{"compound": "W native oxide, modeled as a-WO3 with 4.1 OH/nm²", "system": "acetylacetone (enol) adsorbed, 1.46 nm² supercell", "method": "r2SCAN+rVV10", "remark": "one patch of a glass that a learned potential made", "change in the cell's dipole moment on adsorption (positive if its positive end points outward) [e Å]": 0.56, "zero-point correction to the adsorption energy [eV]": 0.09, "harmonic entropy of adsorption (250 °C, 1 bar) [J/(mol K)]": -202}
{"compound": "hexagonal zinc oxide (ZnO)", "space_group": "P63mc", "system": "wurtzite, uniaxial tension along [2-1-10], all other stress components relaxed", "method": "r2SCAN meta-GGA", "volume change (at 15% tensile strain) [%]": -0.1, "volume change (at 17.5% tensile strain) [%]": -1.4, "volume change (at 18.8% tensile strain) [%]": -2.5, "volume change (at 20% tensile strain) [%]": -4.1}
{"compound": "the reaction CoCp(CO)2* + H* → Co(CO)2* + CpH* on Co/Si-terminated CoSi2(110)", "method": "harmonic transition-state theory on optB88-vdW//rev-vdW-DF2", "remark": "the same calculation in rev-vdW-DF2 missed its lab check on barriers; the saddle is only one stage's, and another may be higher; DFT didn't follow the whole path", "log10 of the forward rate constant in s⁻¹ (200 °C, per site at unit coverages)": 5.8, "log10 of the forward rate constant in s⁻¹ (300 °C, per site at unit coverages)": 7.2, "log10 of the forward rate constant in s⁻¹ (400 °C, per site at unit coverages)": 8.1, "log10 of the backward rate constant in s⁻¹ (300 °C, per site at unit coverages)": 1.2}
{"compound": "amorphous Al2O3 with 7.2 F atoms/nm²", "system": "O atom (bonded to C, and to Al of the surface) of intact adsorbed HCOOH, adsorbed at an areal density of 0.90/nm²", "method": "HSE06 ΔSCF on r2SCAN+rVV10 geometries", "remark": "not checked against measurements; one small patch, and a learned potential made the glass; the surface is metastable, as it has a lower form", "core-level O 1s binding-energy shift (relative to O bonded to C in gaseous HCOOH) [eV]": 1.62}
{"compound": "vitreous InGaZnO4", "system": "reaction Ga-O + HF → Ga-F + H-O of one molecule with one Ga-O bond, single representative site, bond length 1.9 Å, nearest neighbors 5 O for the attacked Ga and 1 Ga and 3 In for the leaving O, whose other bonds lie at 95°, 97° and 134° to the breaking bond", "method": "PBE0-D3(BJ) on r2SCAN+rVV10 geometries", "remark": "a learned potential made the glass", "calculated gap of the cell at Γ (before the molecule comes) [eV]": 3.34}
{"compound": "monoclinic HfO2", "system": "Ru interstitial, Δμ_i = 0 for all elements, relative to the elemental phases", "method": "r2SCAN with HSE06 band edges", "remark": "a lower state may be missing; not checked against measurements", "formation energy with Fermi level in mid gap [eV]": 4.31, "most stable charge with Fermi level in mid gap [e]": 1}
{"compound": "amorphous Si3N4 with 4.3 NH2 and 4.3 NH per 100 Å² of surface", "system": "reaction Ru(chd)(CO)3 → RuC9H8O3(NH2)* (in which the surface's Si-N bond parts, with what it took from the surface in brackets; Ru(chd)(CO)3 = tricarbonyl(1,3-cyclohexadiene)ruthenium), 1.16 nm² supercell", "method": "ωB97M-V//r2SCAN+rVV10", "remark": "r2SCAN+rVV10 missed its lab check on barriers; its edge-sharing tetrahedra may be unusually reactive; one patch of a glass that a learned potential made; the slab has a lower form", "activation barrier (from the adsorbed state) [eV]": 1.84, "transition-state energy (relative to the separated reactants) [eV]": 0.97}
{"compound": "MoOF3(ads) on Mo(321)", "method": "r2SCAN+rVV10//rev-vdW-DF2", "remark": "the same calculation in rev-vdW-DF2 missed its lab check", "adsorption energy (negative if bound) [eV]": -5.85, "formation energy (against Mo(s), HF(g), H2O(g) and H2(g)) [eV]": -5.83}